Calculated properties

DFT (r2SCAN) gives Mn₄FeGe (Cmmm, No. 65) an atomic volume of 13.3 Å³/atom. DFT (r2SCAN) gives LiLuTe2 (P3m1) a bulk modulus K of 32 GPa. DFT (r2SCAN) gives ScB3O6 (C2) a calculated bandgap energy of 4.80 eV. Experimentally, Sb2Te3 (R-3m) has a density of 6.5 g/cm³ (rhombohedral). vdW-DF-cx gives rhombohedral Sb2Te3 (R-3m) a D_calc of 6.53 g/cm³, a formation energy ΔE_cp relative to the most competing phases of -31 meV per atom and a total density of states (TDOS) at E_F of 0.00 per eV per atom. phonons alone in PBEsol, at 300 K, with spin-orbit coupling predicts that Ta3Cu2 (I4/mmm) has a phonon-limited electrical resistivity at 300 K including spin-orbit coupling of 23.51 μΩ-cm and an electron mean free path λ at 300 K (with SOC) of 5.3 nm. As measured, CaI2 (P-3m1) has a band gap of 6.0 eV. HSE06+D3 predicts that CaI2 (P-3m1) has a calculated bandgap energy of 4.36 eV. DD-r²SCANH with spin-orbit coupling gives kyawthuite (bismuth antimonate) (C2/c, No. 15) a lowest direct band-to-band transition energy minus band gap in DD-r2SCANH of 0.21 eV. r²SCAN+U+rVV10 predicts that BiCu3Co4O12 (Im-3) has an atomic volume of 9.1 Å³/atom. DFT (r2SCAN) predicts that AgCuAl₂Te₄ (I-4, No. 82) has a G-modulus of 22 GPa and an elastic modulus of 57 GPa. DFT (r2SCAN) predicts that a (11-21)-oriented TiCu₅ surface (P-62m, No. 189) has a γ_surf of 1.88 J/m^2. Experimentally, CeRu2Ge2 (I4/mmm) has a band gap of 0 eV (a metal, no gap). DFT (r2SCAN) predicts that CeRu2Ge2 (I4/mmm) has a calculated bandgap energy of 0.00 eV. Experimentally, MnO (Fm-3m) has a density of 5.37 g/cm³ (manganosite, cubic) and a cohesive energy of 915.1 kJ/mol (298 K). DFT (r2SCAN) predicts that rock salt manganese monoxide has a D_calc of 5.48 g/cm³ and an atomisation energy per atom of 4.91 eV per atom. DFT (r2SCAN) gives Li3Ti4O8 (R-3m) a C* of 43, a CIELAB lightness of 45, an a* of 38, a colour coordinate b* of 21, a solar absorption efficiency of a flat surface of 70 % and a T_vis (daylight, 10 nm thick film) of 95 %. r²SCAN+rVV10 gives a (1 0 0)-oriented Y₄C₅ surface (Pbam, No. 55) a WF of 3.46 eV. DFT (r2SCAN) predicts that a (2-1-11)-oriented La₃Zn₃Ge₂SbO₁₄ surface (P3, No. 143) has a γ_surf of 1.05 J/m^2. DFT (r2SCAN) gives Tl3P11 (Cm) an ε_elec from r2SCAN of 11.75. r²SCAN, under hydrostatic pressure predicts that CdPt₃O₆ (Cmmm, No. 65) has a bulk modulus under hydrostatic pressure of 218 GPa. Measurements on TlCl (Pm-3m) find an electronic permittivity of 5.1 (table mostly at 300 K). PBE0 predicts that CsCl-type thallium(I) chloride has an optical dielectric constant of 4.60, a min ω_opt(Γ) of 27 cm^-1 and a highest phonon frequency at Γ with the non-analytical term correction of 156 cm^-1. Boltzmann equation in the hybrid HSE06 gives AgHg₂InSe₄ (I-42m, No. 121) (temperature: 300) (remark: k-mesh untested) an average κ_L at 300 K (HSE06, BTE) of 0.77 W/m-K, a lattice thermal conductivity along the least conductive direction at 300 K (BTE, HSE06) of 0.72 W/m-K and a κ_ph anisotropy ratio (max/min, 300 K, HSE06-BTE) of 1.11. hybrid DFT (HSE06) predicts that β-sodium trioxovanadate(V) (Pnma, No. 62) (temperature: 300) has a lattice thermal conductivity (LTC) along the highest-LTC direction, HSE06-BTE, 300 K of 3.15 W/m-K, a direction-averaged LTC in the isotopically pure limit at 300 K (phonon BTE at the HSE06 level) of 1.72 W/m-K, a relative weight of the four-phonon channel in the scattering of phonons that carry heat, from HSE06-based Boltzmann transport at 300 K of 26.9 %, a phonon mean free path at which the normalized cumulative κ_L reaches 0.5 (BTE with HSE06, T = 300 K) of 2.1 nm, a BTE-calculated a-axis lattice thermal conductivity κ_L at T = 300 K at the HSE06 level of 1.19 W/m-K and a κ_L along b at 300 K (BTE, HSE06) of 3.15 W/m-K. hybrid DFT (HSE06) gives TiSn₈GeO₂₀ (Cmm2, No. 35) an atomic volume of 11.6 Å³/atom. Boltzmann equation in the hybrid HSE06, with Ta's mass set to 24.3 predicts that corundum-type Mg₄Ta₂O₉ (temperature: 300, grain: 20, mass of: Ta, mass: 24.3) has an average lattice thermal conductivity at 300 K for a grain size of 20 nm (BTE, HSE06, atomic mass of one element changed) of 4.49 W/m-K. strained cells' stresses (r²SCAN) predicts that HgBeS2 (I-42d) has a P-wave modulus (AMSET input) of 123 GPa. phonons alone in r²SCAN, at 300 K gives Sc₃Hf₄N₈ (C2/m, No. 12) an electronic mean free path ℓ at T = 300 K calculated with r²SCAN of 13.1 nm. DFT (r2SCAN) predicts that Ba₃MoO₆ (Fm-3m, No. 225) has a total magnetic moment per atom of 0.00 μ_B/atom. r²SCAN+rVV10 gives a (0 1 0)-oriented Ga₂AlN₃ surface (Cmc2₁, No. 36) a γ_surf of 2.26 J/m^2. DFT (r2SCAN) predicts that Ni₆Zn₂C (Fm-3m, No. 225) has a total magnetic moment per atom of 0.00 μ_B/atom. hybrid DFT (HSE06) predicts that CsDyO₂ (P6₃/mmc, No. 194) (remark: 4f levels left out) has a calculated minimum direct energy gap of 4.43 eV. r²SCAN+rVV10 predicts that AsTeS₃ (P2₁/m, No. 11) has a D_calc of 4.11 g/cm³, an atomisation energy per atom of 2.91 eV per atom and a total density of states (TDOS) at E_F of 0.311 per eV per atom. r²SCAN+rVV10 predicts that the (021) surface of Sb2I2F11 (C2) has a γ_surf of 0.21 J/m^2. hybrid DFT (HSE06) predicts that ordered ZnTe₀.₁₂₅Se₀.₈₇₅ (F-43m, No. 216) has a D_calc of 5.23 g/cm³ and a formation energy ΔE_cp relative to the most competing phases of 13 meV per atom. DFT (r2SCAN) gives Sr₃Ni₄Zn₄ (Immm, No. 71) a D_calc of 6.07 g/cm³, a formation energy ΔE_cp relative to the most competing phases of 145 meV per atom, an atomisation energy per atom of 2.78 eV per atom and a total density of states (TDOS) at E_F of 0.51 per eV per atom.